rev-vdW-DF2 predicts that TaH2 adsorbed on Si-terminated TaSi2(10-12) (remark: the surface itself rearranges) has a shortest interfacial Ta–Si bond, adsorbate Ta to surface Si of 2.50 Å, a shortest tantalum-tantalum bond from adsorbate to surface of 2.73 Å, a shortest interfacial H–Ta bond, adsorbate H to surface Ta of 1.91 Å and a d_max(Ta-H) within the adsorbate of 1.96 Å.
HSE06 on r2SCAN+rVV10 geometries predicts that perovskite (BaTiO3)_8 containing 6 substitutional Hf at Ti positions (SG P4mm, 1 SQS cell, unstressed) (remark: not checked against measurements) has a theoretical bandgap of 4.42 eV.